DFT results

Crystal	Space group	Case	Theory	Result
diamond cubic Si	Fd-3m	Al on Si's site next to In on Si's site, charge -1, spin 1/2, about C3v symmetry, nucleus: Si with 4 Si at 2.35 to 2.36 Å, 5.81 Å from the atom with the most spin, mean of 3 alike	r2SCAN on HSE06 geometries	spin density integrated over the atom's Voronoi cell 0.013 electrons
dissociative ionization of gas-phase CFCl2Br by electron impact to give CFCl2⁺ + Br + 2e⁻	-	-	PBE0-D3(BJ)//ωB97X-D3(BJ)	thermodynamic threshold (T = 0 K) 10.65 eV